Calculated properties

Within DFT (r2SCAN), Ca7Nb8VF48 (space group P-1) is found to have a formation energy of -3.6 eV per atom.

Within PET-MAD, on structures that it relaxed and DFT didn't, HfTaC2(10-14) surface (space group R-3m) (remark: on (10−14), O next to Hf, H to C) is found to have an energy of H2O's fragments side by side by a learned potential, which relaxed the structures of -1.03 eV.

Within DFT (r2SCAN), Sr23SnNb4O32 (space group Cm) is found to have a density of 4.81 g/cm³, an energy above competing phases of 103 meV/atom and a cohesive energy of 5.59 eV/atom.

half-Heusler LiInSn was studied in DFT (r2SCAN), where its bulk modulus equals 40 GPa.

Within DFT (r2SCAN), an interstitial Si atom (Si_i) in HfZr4O (space group C2/c) is found to have a binding energy of one added Si atom of -0.12 eV, a volume that one added Si atom takes up of 18.3 Å³ and a change of the cell's net moment with one Si atom added of 0.00 μB.

Within r²SCAN+rVV10, CdHfCl6 (space group P-31c) is found to have a formation energy of -1.9 eV per atom.

Within DFT (r2SCAN), Ta5GaGe2 (space group I4/mcm) is found to have a shear modulus of 95 GPa and a Young's modulus of 248 GPa.

Mg on In's site in bixbyite In2O3 (space group Ia-3) was studied in r²SCAN, against HSE06's band edges, where its defect's donor level, below the conduction-band bottom equals 1.49 eV, its defect's acceptor level, above the valence-band top equals 1.11 eV, its defect's deepest level, from the nearer band edge equals 1.11 eV, its peak of the defect's emission equals 0.55 eV and its defect's classical barrier to capture equals 0.07 eV.

Within r²SCAN+rVV10, Cs3Hg4(20-1) surface (space group C2/m) is found to have a surface energy of 0.2 J/m².

Ta4NbGe3 (space group I4/mcm) was studied in DFT (r2SCAN), where its volume equals 16 Å³ per atom.

Ag2SnTe2S (space group Cc) was studied in DFT (r2SCAN), where its volume equals 30 Å³ per atom.

The (110) surface of W3MnB4 (space group Pmm2) was studied in DFT (r2SCAN), where its surface energy equals 2.6 J/m².